First-principles data

r2SCAN run on Ni₂ZnIn₂ [P3̄m1, no. 164] finished: electric field gradient Vzz at Ni = 0.14 ×10²¹ V/m², asymmetry parameter η of the Ni EFG tensor = 0.00, magnitude of the Ni quadrupole coupling constant = 0.536 MHz, highest pure quadrupole resonance frequency of nickel = 0.268 MHz, electric field gradient Vzz at Zn = 7.40 ×10²¹ V/m², asymmetry parameter η of the Zn EFG tensor = 0.00
r²SCAN+U run on MgNiF₆ [R3̄, no. 148] finished: DOS effective mass md* of the conduction band = 19 m0, effective density of states at the conduction band edge at 300 K = 2.1e+21 cm^-3, energy of the next conduction band above the lowest one = 0.03 eV, effective mass (holes) = 7.7 m0, hole DOS mass mdh = 23 m0, effective density of states in the valence band at 300 K = 2.7e+21 cm^-3
r2SCAN run on HfPdCu4 [F-43m] finished: mean net atomic charge of Hf from Bader analysis = 1.74 e, mean net atomic charge of Pd from Bader analysis = -0.70 e, mean net atomic charge of Cu from Bader analysis = -0.26 e
r2SCAN run on ZrPdZn [Immm, no. 71] finished: abs. cross section per particle volume (small sphere in water, 400–700 nm) = 14 μm²/μm³, abs. cross section per particle volume (small sphere in water, 700–1350 nm) = 4.6 μm²/μm³
r²SCAN+rVV10 run on Ta₄BTe₈ [Pbam, no. 55] finished: Im ε_inter at ħω = 3 eV = 14, Im ε_inter at ħω = 5 eV = 8.6
r2SCAN run on CuZn₂AsO₆ [C2/c, no. 15] finished: b-axis electron effective mass = 1.1 m0, me* (14° from [001]) = 4.1 m0, conduction-band effective mass 14° off the bc-plane normal = 15 m0
r2SCAN run on Y₂Ir₄Ga₃Sn [P4̄m2, no. 115] finished: shortest Ir–Ga bond length = 2.43 Å, shortest Ir–Sn bond length = 2.59 Å, shortest Y–Ir bond length = 3.15 Å
r²SCAN+U run on RbTlPuF₆ [P3̄1c, no. 163] finished: Bader volume averaged over Rb sites = 28.1 Å^3, Bader volume averaged over Tl sites = 33.5 Å^3, Bader volume averaged over Pu sites = 16.7 Å^3, Bader volume averaged over F sites = 18.1 Å^3
r2SCAN run on ZrMo₄ [I4/m, no. 87] finished: abs. cross section per particle volume (small sphere in water, 400–700 nm) = 9.8 μm²/μm³, abs. cross section per particle volume (small sphere in water, 700–1350 nm) = 3.6 μm²/μm³
r2SCAN run on Ti₆RhC₄ [Cmcm, no. 63] finished: ΔHf = -0.90 eV atom⁻¹
r²SCAN+U run on NaCrAs2O7 [C2] finished: DOS effective mass md* of the conduction band = 3.6 m0, effective density of states at the conduction band edge at 300 K = 1.7e+20 cm^-3, CB1–CB2 separation within the CBM spin channel = 0.22 eV, effective mass (holes) = 11 m0, hole DOS mass mdh = 15 m0, effective density of states in the valence band at 300 K = 1.5e+21 cm^-3
r2SCAN run on K₂W(O₂)₄ [R3̄c, no. 167] finished: mean net atomic charge of K from Bader analysis = 0.90 e, mean net atomic charge of W from Bader analysis = 3.05 e, mean net atomic charge of O from Bader analysis = -0.61 e
r²SCAN+U+rVV10 shifted to the HSE06 gap run on TlCrVCl₆ [P3̄1c, no. 163] finished: long-wavelength index of refraction = 1.96, optical dielectric constant = 3.84, real refractive index (589 nm) = 1.91, birefringence Δn at long wavelengths = 0.041, Δn at 589 nm = 0.280, threshold energy for direct absorption of 1 per micrometer = 1.85 eV
r2SCAN run on Er(BH₄)₃ [Fm3̄c, no. 226] (remark: 4f levels left out) finished: calculated bandgap = 5.18 eV
r2SCAN run on BaYB₁₂ [P4/mmm, no. 123] (remark: metallic, and in good metals electrons carry most of the heat) finished: ratio of bulk modulus to shear modulus = 1.42, longitudinal wave velocity = 8.90 km/s, transverse elastic wave velocity vt = 5.37 km/s, mean sound velocity vm = 5.93 km/s, T_Debye = 810 K, κph,min = 2.3 W/m·K
r2SCAN run on SrPtSeO₆ [P312, no. 149] finished: energy above the convex hull = 94 meV atom⁻¹, cohesive energy (E_coh) = 4.36 eV atom⁻¹, mass density = 6.35 g cm⁻³, energy of formation including the spin-orbit interaction = -1.360 eV atom⁻¹